A Ga atom (neighbours O at 1.80, 1.81, 1.83 and 1.93 Å; nearest metal Ga at 2.85 Å; 1.8 Å from the defect) at an O vacancy (charge +2; the missing O was bonded to 2 Ga and 1 Zn; nearest metals Ga at 1.8 Å, Zn at 2.0 Å, Ga at 2.1 Å, Ga at 3.3 Å and Ga at 3.7 Å) in low-density amorphous InGaZnO₄ (5.53 g/cm³) was studied in LAK ΔSCF on r²SCAN geometries (remark: not checked against measurements; a learned potential made the glass; without the cell's charged background, about 0.2 eV higher per unit of positive charge), where its core-level Ga 2p binding-energy shift (relative to its element's mean in the defect-free film) equals 0.19 eV.

Within LAK ΔSCF on r²SCAN geometries, a Ga atom (neighbours O at 1.80, 1.83, 1.85 and 1.90 Å; nearest metal Ga at 3.00 Å) in a-In–Ga–Zn–O with cation ratio In:Ga:Zn = 2:2:1 (defect-free, quenched sample 4) (remark: not checked against measurements; a learned potential made the glass) is found to have a core-level Ga 2p binding-energy shift (relative to its element's mean in the defect-free film) of -0.09 eV.

The Oᵢ–S_O pair in beta-Ga₂O₃ (charge 0, on the O site with 3 Ga at 1.84 to 1.94 Å, atom: Ga with 3 O at 1.81 to 1.82 Å and 1 S at 2.25 Å, 2.3 Å from the defect) was studied in r²SCAN ΔSCF (remark: such values missed their lab check, which had only other elements), where its core-level Ga 2p binding-energy shift (relative to the same site in the perfect crystal) equals 0.40 eV, its core-level Ga 2p binding-energy shift (relative to the mean over Ga's sites in the perfect crystal) equals 0.44 eV, its initial-state part of the Ga 2p shift (relative to the same site in the perfect crystal) equals 0.70 eV and its final-state (screening) part of the Ga 2p shift (relative to the same site in the perfect crystal) equals -0.30 eV.

Within LAK ΔSCF on r²SCAN geometries, the nearest metal to an H on metal at an O vacancy holding one H (charge -1; with two electrons trapped on metals) in a-In–Ga–Zn–O with cation ratio In:Ga:Zn = 2:3:1 (remark: not checked against measurements; a learned potential made the glass; without the cell's charged background, about 0.2 eV higher per unit of positive charge; most sites may ionize in a larger cell; some sites include a lasting rearrangement of the glass; most sites are probably less stable than at charge +1) is found to have a core-level Ga 2p binding-energy shift (relative to its element's mean in the defect-free film, mean over 6 sites where that is Ga) of -0.10 eV, a core-level Ga 2p binding-energy shift (relative to its element's mean in the defect-free film, lowest of 6 sites where that is Ga) of -0.45 eV and a core-level Ga 2p binding-energy shift (relative to its element's mean in the defect-free film, highest of 6 sites where that is Ga) of 0.28 eV.

Within r²SCAN ΔSCF, Ge on Ga's site next to O on N's site in wurtzite GaN (space group P63mc) (charge 0, atom: Ga with 1 O at 1.89 Å and 3 N at 1.94 to 1.95 Å, 1.9 Å from the defect) (remark: such values missed their lab check, which had only other elements) is found to have a core-level Ga 2p binding-energy shift (relative to the perfect crystal) of 0.16 eV, an initial-state part of the Ga 2p shift (relative to the perfect crystal) of 0.13 eV and a final-state (screening) part of the Ga 2p shift (relative to the perfect crystal) of 0.03 eV.

Within PBEsol ΔSCF on r²SCAN geometries, an Asᵢ center in GaAs (charge +1, atom: Ga with 4 As at 2.45 to 2.51 Å, 4.2 Å from the defect) (remark: such values missed their lab check, which had only other elements; one k-point can split like atoms by about 0.3 eV) is found to have a core-level Ga 2p binding-energy shift (relative to the perfect crystal) of 0.27 eV.

Within r²SCAN ΔSCF, a Ga atom (with a share of the trapped electrons; neighbours O at 1.84, 1.85 and 1.92 Å; nearest metal Ga at 2.51 Å; 1.55 Å from the defect) at an O vacancy (charge 0; the missing O was bonded to 1 In and 3 Ga; nearest metals Ga at 1.4 Å, Ga at 1.5 Å, Ga at 2.4 Å, In at 2.4 Å and Ga at 3.2 Å) in a-In–Ga–Zn–O with cation ratio In:Ga:Zn = 1:3:2 (remark: not checked against measurements; a learned potential made the glass) is found to have a core-level Ga 2p binding-energy shift (relative to its element's mean in the defect-free film) of -0.41 eV.

A Ga atom (neighbours O at 1.82, 1.84, 1.90 and 1.91 Å; nearest metal In at 3.17 Å; 2.36 Å from the defect) at interstitial H (charge +1; as a hydroxyl; nearest metals Ga at 2.4 Å, In at 2.7 Å, Ga at 3.0 Å, Ga at 3.0 Å and In at 3.1 Å) in amorphous In-Ga oxide (In:Ga = 1:1) was studied in LAK ΔSCF on r²SCAN geometries (remark: not checked against measurements; a learned potential made the glass; without the cell's charged background, about 0.2 eV higher per unit of positive charge), where its core-level Ga 2p binding-energy shift (relative to its element's mean in the defect-free film) equals 0.59 eV.

A Ga atom (neighbours O at 1.78, 1.90, 1.93 and 1.97 Å; nearest metal Ga at 2.84 Å; 2.37 Å from the defect) at an O vacancy (charge +2; the missing O was bonded to 1 Ga and 2 Zn; nearest metals Zn at 1.9 Å, Ga at 2.4 Å, Zn at 2.5 Å, Ga at 2.8 Å and Zn at 3.6 Å) in a-In–Ga–Zn–O with cation ratio In:Ga:Zn = 1:3:6 was studied in LAK ΔSCF on r²SCAN geometries (remark: not checked against measurements; a learned potential made the glass; without the cell's charged background, about 0.2 eV higher per unit of positive charge), where its core-level Ga 2p binding-energy shift (relative to its element's mean in the defect-free film) equals 0.56 eV.

A Ga atom (bonded to 5 O at 1.91 to 1.97 Å; 0.3 Å into the amorphous InGaZnO4 from the interface) in a stack of amorphous SiO₂/amorphous InGaZnO₄ heterostructure was studied in HSE06 ΔSCF (remark: atoms' shifts narrowly missed their lab check; one small model of the interface), where its core-level Ga 2p binding-energy shift (relative to the mean line inside the amorphous InGaZnO4) equals 0.48 eV.

Within HSE06 ΔSCF on r²SCAN geometries, a metal with a share of the trapped electrons at an O vacancy (charge 0) in a-In–Ga–Zn–O with cation ratio In:Ga:Zn = 5:1:6 (remark: not checked against measurements; a learned potential made the glass; some sites may ionize in a larger cell; some sites include a lasting rearrangement of the glass) is found to have a core-level Ga 2p binding-energy shift (relative to its element's mean in the defect-free film, mean over 6 sites where that is Ga) of -0.56 eV, a core-level Ga 2p binding-energy shift (relative to its element's mean in the defect-free film, lowest of 6 sites where that is Ga) of -1.03 eV, a core-level Ga 2p binding-energy shift (relative to its element's mean in the defect-free film, highest of 6 sites where that is Ga) of -0.36 eV, a scatter (1σ) of the core-level Ga 2p binding-energy shift (over 6 sites where that is Ga) of 0.25 eV, a core-level In 3d binding-energy shift (relative to its element's mean in the defect-free film, mean over 15 sites where that is In) of -0.34 eV and a core-level In 3d binding-energy shift (relative to its element's mean in the defect-free film, lowest of 15 sites where that is In) of -0.91 eV.

Within PBEsol ΔSCF on r²SCAN geometries, an In_As center in CuAu-I ordered InGaAs₂ (In and Ga in alternate (001) planes (the real alloy is mostly random), charge 0, atom: Ga with 3 As at 2.46 to 2.48 Å and 1 In at 2.53 Å, 2.5 Å from the defect) (remark: such values missed their lab check, which had only other elements; one k-point can split like atoms by about 0.3 eV) is found to have a core-level Ga 2p binding-energy shift (relative to the perfect crystal) of -0.47 eV.